Computed values

Zn2SnO4 [P4122], Gd on Sn's site
functional: r²SCAN
d_min(Gd–O), q = +1: 2.18 angstrom
displacement of Gd from the lattice site in charge state +1: 0.30 angstrom
d_min(Gd–O), q = 0: 2.17 angstrom
displacement of Gd from the lattice site in charge state 0: 0.13 angstrom
d_min(Gd–O), q = -1: 2.18 angstrom
displacement of Gd from the lattice site in charge state -1: 0.15 angstrom